DFT results

1. TiN (P63/mmc), on the lattice of MoN: vdW-DF-cx magnetic moment per atom 0.0 μ_B/atom
2. Mn2P2O7 (P21/c), +0.8% biaxial strain in the (001) plane: HSE06 (remark: not the ground state) magnetic moment per atom 0.9 μ_B/atom
3. NbMoO₅ (Amm2, #38): vdW-DF-C09 magnetic moment per atom 0.0 μ_B/atom
4. SrCaFe₂O₆ (P4/mmm, #123): PBE magnetic moment per atom 0.7 μ_B/atom
5. FeCoNi₂B₂ (Fmm2, #42), under uniaxial strain of +1.2% in the [010] direction: PBEsol magnetic moment per atom 0.5 μ_B/atom
6. MnSbO₃ (C2/c, #15), FM: HSE06 magnetic moment per atom 0.8 μ_B/atom
7. Cr4MnFeB4 (P4/m), +1.5% uniaxial strain along [001]: PBEsol magnetic moment per atom 0.3 μ_B/atom
8. WVS₄ (P6̄m2, #187), biaxial ε∥ = -3%, (0001) plane: LDA magnetic moment per atom 0.0 μ_B/atom
9. PdCo₅ (P6̄m2, #187), biaxial ε∥ = +1.2%, (112̄0) plane: PBE magnetic moment per atom 1.5 μ_B/atom
10. Co2RuCu (P-6m2): PBEsol magnetic moment per atom 0.6 μ_B/atom
11. Mn3SnP (R-3m): RPBE magnetic moment per atom 0.0 μ_B/atom
12. Ba₂CoGaF₉ (P2₁, #4): PBE+U magnetic moment per atom 0.2 μ_B/atom
13. GdOBr (P4/nmm, #129), (001) biaxial strain, ε∥ = -3%, ε⊥ = 0: PBE+D3(BJ) magnetic moment per atom 2.3 μ_B/atom
14. AuMn (Pm-3m), on the lattice of NiMn: WC magnetic moment per atom 1.7 μ_B/atom
15. Pt₃Fe (Cmmm, #65): PBE magnetic moment per atom 1.0 μ_B/atom [measured: Pt3Fe (disordered fcc, Fm-3m): saturation moment per atom = 1 μB (disordered by cold working, low temperature)]
16. CoPd₃Ni₂ (Amm2, #38), biaxial ε∥ = +2%, (001) plane: PBEsol magnetic moment per atom 0.7 μ_B/atom
17. CrSbI (P6̄m2, #187), keeping the WSbI lattice: optB88-vdW magnetic moment per atom 0.9 μ_B/atom
18. Mn2ZnO3 (Immm): r2SCAN magnetic moment per atom 0.0 μ_B/atom
19. BaMnPBi (I4/mmm, #139), under uniaxial strain of -4.5% in the [001] direction, other dimensions fixed: PBE (remark: not the ground state) magnetic moment per atom 0.9 μ_B/atom
20. CrAl2N3 (Pmmn): r2SCAN (remark: not the ground state) magnetic moment per atom 0.5 μ_B/atom
21. LiP2VSe6 (C2): LDA magnetic moment per atom 0.2 μ_B/atom
22. tetragonal MoO₂, under uniaxial strain of +3.6% in the [001] direction: PBEsol magnetic moment per atom 0.7 μ_B/atom
23. Fe₂SeTe (P6̄m2, #187): PBE magnetic moment per atom 0.8 μ_B/atom
24. TiSiCSn (P3m1): PBEsol magnetic moment per atom 0.0 μ_B/atom
25. MoFe₂B₄ (Immm, #71), under uniaxial strain of -1.5% in the [010] direction, other dimensions fixed: PBEsol magnetic moment per atom 0.2 μ_B/atom
26. Sr₂CaCr₂O₇ (Cmcm, #63): PBE+U magnetic moment per atom 0.0 μ_B/atom
27. Fe₂PtNi₉ (P4/mmm, #123): LDA magnetic moment per atom 0.9 μ_B/atom
28. BiFeO3 (R3c): PBE+U (remark: not the ground state) magnetic moment per atom 1.0 μ_B/atom [measured: BiFeO3 (perovskite): saturation moment per atom = 0.01 μB (in a saturating field, 5 K, weak ferromagnetism of canted antiferromagnet, epitaxial film, SQUID magnetometry)]
29. Cs2AgV3F12 (R-3m): PBE+U magnetic moment per atom 0.3 μ_B/atom
30. VNiSi (F4̄3m, #216), strained +3.38% in shear between [001] and [110]: WC magnetic moment per atom 0.3 μ_B/atom
31. FeCo₇ (Fmmm, #69), (010) biaxial strain, ε∥ = -3%, ε⊥ = 0: PBE magnetic moment per atom 1.7 μ_B/atom
32. FeNi (P6̄m2, #187): rVV10 magnetic moment per atom 1.6 μ_B/atom [measured: Fe0.5Ni0.5 (alloy, Fm-3m): saturation moment per atom = 1.56 μB (single crystal, 300 K, disordered, volume magnetization)]